DFT results

Crystal  Space group  System  Theory  Remark  Result  experiment
strontium ruthenium mercury oxide Sr2RuHgO6  C2/m  -  DFT-PBEsol  -  volume 13.7 Å³/atom  -
Rh4Sn3Pb5 intermetallic  P-43m  +1.2% axial strain in the [110] direction  DFT-PBEsol  -  energy relative to the unstrained cell 0.282 meV/atom; uniaxial stress, positive in tension 0.472 GPa  -
Ba3SSe2  P-3m1  on the lattice of Pb3SSe2  PBE0  -  calculated band gap 2.99 eV  -
ordered Mg0.5Cd0.5S  R3m  -  LAK  -  volume 24.6 Å³/atom  -
potassium silver platinum fluoride KAgPtF6  P312  at the lattice parameters of RbAgPtF6  DFT-HSE06  -  calculated smallest direct gap 4.229 eV  -
tantalum titanium carbide TaTi3C4  Pm-3m  -  DFT-PBEsol  -  energy of formation -0.92 eV/atom  -
Pb4HgSe2Te3  R3m  -  DFT-HSE06  without LO-TO splitting  top optical phonon 139 cm-1  -
ordered Cd0.75Zn0.25O  P-43m  (110) plane strained biaxially by +1%, remaining dimensions unchanged  DFT-PBEsol  -  lowest optical phonon at the zone centre (negative if imaginary) 75.89 cm⁻¹  -
ordered BaTe0.25S0.75  Pm-3m  -  DFT-r2SCAN  -  volume 36.1 Å³/atom  -
AgAlSiS4  I-4  -  DFT-HSE06  -  calculated band gap 4.08 eV  -
tungsten vanadium carbide WVC  P-3m1  -  PET-MAD-S 1.6 (machine-learned potential)  -  shear modulus (Hill average) 130.8 GPa; Young's modulus (Hill average) 337.6 GPa; elastic constant C11 478.1 GPa; elastic constant C12 142.5 GPa; elastic constant C13 172.5 GPa; elastic constant C33 483.6 GPa  -
Al8C2S7O  Cm  -  DFT-r2SCAN  -  volume 18.6 Å³/atom  -
SbAsO4  I41md  -  DFT-PBEsol  without LO-TO splitting  top optical phonon 709 cm-1  -
NiAu3 intermetallic  P4/mmm  -  DFT-r2SCAN  -  lattice constant a 2.925 Å; lattice constant c 7.354 Å; density 17.15 g/cm³; mean distance to the nearest neighbour 2.700 Å  -
MgCd4Te3S2  Cm  -  DFT (LDA)  -  hole mass (harmonic mean over directions) 0.202 m_e  -
Fe5W3 intermetallic  R32  -  AM05  -  density of states within about 0.2 eV of the Fermi level 1.077 states/eV per atom; spin polarisation near the Fermi level -16.77 %; largest spin moment on one atom 1.609 μB  -
tungsten arsenide W3As4  I4/mmm  -  DFT-PBEsol  -  bulk modulus 159 GPa  -
ordered GaP0.5Sb0.5  Pmn21  -  DFT-PBEsol  -  energy of formation -0.20 eV/atom  -
VCo3Al2 intermetallic  P4/mmm  -  PET-OMat-S (machine-learned potential)  -  volume 11.8 Å³/atom  -
AlIn3Te4  I422  -  DFT-HSE06  doubtful: the cell and its end members may not have kept one structure  energy of mixing from InTe and AlTe in the I4/mcm structure 96.76 meV/atom  -
yttrium scandium gallium nitride Y2Sc2GaN5  Immm  -  CAM-B3LYP  -  calculated smallest direct gap 5.264 eV  -
lithium selenogallate  P-4m2  at the lattice parameters of LiGaS2  PBE0  -  calculated band gap 3.60 eV  unstrained LiGaSe2 (Pna21): band gap 3.57 eV
Pb2HgS2Se  P-3m1  -  DFT-PBEsol  -  energy of formation -0.37 eV/atom  -
CaCdCu4 intermetallic  F-43m  -  DFT-HSE06  doubtful: it includes the strain energy of another functional's geometry  energy of formation -0.13 eV/atom  -
Ag7Sn intermetallic  Fm-3m  biaxially strained by +1% in the (111) plane  SevenNet-0 (machine-learned potential)  -  lowest optical phonon at the zone centre (negative if imaginary) 51.87 cm⁻¹  -
ordered Ba0.75Ca0.25  I4/mmm  at the lattice parameters of Ba3Sr  DFT-PBEsol  -  density of states within about 0.2 eV of the Fermi level 1.806 states/eV per atom; mean Fermi velocity 2.074 10⁵ m/s; Drude plasma energy (mean over directions) 1.948 eV; Drude plasma energy (in the basal plane) 1.943 eV; Drude plasma energy (along c) 1.958 eV; resistivity times mean free path, ρλ (mean over directions) 33.26 10⁻¹⁶ Ω m²  -
strontium zinc lead sulfide Sr2ZnPbS4  P2/m  -  DFT-r2SCAN  -  mean distance from the Zn site to its 6 nearest neighbours 2.777 Å  -
silver indium iodide AgInI4  I-4  under 3 GPa pressure  DFT-PBEsol  -  calculated smallest direct gap 1.278 eV  -
MoSTe  R3m  biaxially strained by +2% in the (0001) plane  rev-vdW-DF2  -  energy relative to the unstrained cell 9.930 meV/atom; mean in-plane stress, positive in tension 3.729 GPa  -
ZrAuIn2 intermetallic  P4/mmm  -  PET-OMat-S (machine-learned potential)  -  lowest optical phonon at the zone centre (negative if imaginary) 53.98 cm⁻¹  -
ReAl5 intermetallic  Amm2  -  r2SCAN+rVV10  -  density of states within about 0.4 eV of the Fermi level 0.197 states/eV per atom  -
V2MoAu  P4/nmm  -  DFT-r2SCAN  -  phonon-limited resistivity at 300 K 27.4 μΩ cm  -